{"compound": "C3 Ir2 N1 Pt2 Sr4", "space_group": "Fmmm", "method": "PBEsol", "lowest optical phonon frequency at Γ (imaginary shown as negative) [cm^-1]": 49.45}